Computed values

At the hybrid DFT (HSE06) level, In2Al3As3Sb2 (Imm2) shows a computed band-gap energy of 1.04 eV. According to GW (G0W0@HSE06), KLiMgSe2 (I-4m2) has a computed band-gap energy of 4.36 eV. According to vdW-DF-cx, Rb2HgF6 (Fm-3m) (remark: doubtful: a missing or small moment may come from starting with too little spin, or none) has a computed band-gap energy of 0.00 eV. At the MS-B86bl level, CoNi3Ag2 (P2/m) shows a computed band-gap energy of 0.00 eV. At the hybrid DFT (HSE06) level, Sr2SSe (R3m) shows a computed band-gap energy of 3.32 eV. According to HISS, GaAlAsSb (P3m1) has a computed band-gap energy of 0.71 eV. At the M05 level, MgAl2Se4 (R-3m) (on the lattice of MgAl2S4) shows a computed band-gap energy of 3.41 eV. At the SCAN level, Ga3P2As (I-4m2) (keeping the Al3P2As lattice) shows a computed band-gap energy of 1.66 eV. At the mBJ level, MgTlBi (F-43m) shows a computed band-gap energy of 0.63 eV. At the hybrid DFT (HSE06) level, CdHgSe2 (P3m1) (superlattice period 4 + 4) shows a computed band-gap energy of 0.42 eV. According to OFR2, CaPdAu4 (F-43m) has a computed band-gap energy of 0.00 eV. At the hybrid DFT (HSE06) level, Mo3W5 (I-4m2) (keeping the Nb3W5 lattice) shows a computed band-gap energy of 0.00 eV. According to DFT (PBEsol), Ti3ZnN (Pm-3m) has a computed band-gap energy of 0.00 eV. According to DFT (LDA), AgTlSnClF5 (P1) has a computed band-gap energy of 2.56 eV. At the hybrid DFT (HSE06) level, PbMgSSe (P63mc) (under an applied pressure of 1 GPa) shows a computed band-gap energy of 1.93 eV. According to DFT (LDA), HgPbO3 (R3c) has a computed band-gap energy of 0.00 eV. At the rev-vdW-DF2 level, Zn2Cd2SeTe3 (C2) (keeping the Zn2Cd2STe3 lattice) shows a computed band-gap energy of 0.75 eV. At the QSGW level, Li7TaO6 (R3) (+2.4% uniaxial strain parallel to [0001]) shows a computed band-gap energy of 8.19 eV. At the DFT (PBEsol) level, tetragonal SiS2 (I-42d) (+1.6% biaxial strain in the (001) plane) shows a computed band-gap energy of 3.02 eV. At the DFT (PBEsol) level, Cd6S2Te3Se (P1) shows a computed band-gap energy of 0.53 eV. According to HISS, Na2CdSnS4 (I-4) has a computed band-gap energy of 3.51 eV. According to DFT (LDA), Li5NBr2 (Immm) has a computed band-gap energy of 2.26 eV. At the PBEsol0+SOC level, Sr2SnO3Se (Ama2) shows a computed band-gap energy of 3.85 eV. According to MN15, Cu4Zr2Se3S3 (Cm) (-3% biaxial strain in the (001) plane) has a computed band-gap energy of 2.56 eV.